Calculations on Ni$_{3}$CuO (space group No. 221) with WC yield a bulk modulus of 212 GPa.
Calculations on ScTi$_{2}$As (space group No. 63) with MACE-MPA-0 (machine-learned potential) yield a bulk modulus of 115 GPa.
Calculations on CoAu$_{2}$Pd (space group No. 123) with EAM (force field) yield a bulk modulus of 182 GPa.
Calculations on Ru$_{2}$CoSi (space group No. 216) with HSEsol (remark: doubtful: the cell is unstable against strain in DFT) yield a bulk modulus of 240 GPa.
Calculations on BaAuCu$_{2}$ (space group No. 166) with hybrid DFT (HSE06) yield a bulk modulus of 50 GPa.
Calculations on AlCoNiCu (space group No. 47) with SevenNet-0 (machine-learned potential) (remark: doubtful: it relaxed to a cell whose proportions differ from the given one's by over 8%) yield a bulk modulus of 158 GPa.
Calculations on Hf$_{2}$RuNiBi$_{2}$ (space group No. 122) with DFT (r2SCAN) yield a bulk modulus of 131 GPa.
With SevenNet-l3i5 (machine-learned potential), we obtain for MgCdO$_{2}$ (space group No. 59) a bulk modulus of 138 GPa.
Calculations on Rb$_{2}$MgBr$_{2}$Cl$_{2}$ (space group No. 139) with DFT-PBEsol yield a bulk modulus of 21 GPa.
With DFT-PBEsol, we obtain for Ta2Ni2AlIn (space group P-4m2) a bulk modulus of 167 GPa.
With MACE-MPA-0 (machine-learned potential), we obtain for Lu2TiNbO7 (space group Cm) a bulk modulus of 98 GPa.
With DFT-PBEsol, we obtain for Sr2FeAsO6 (space group I4/m) (spins ferromagnetic) a bulk modulus of 168 GPa.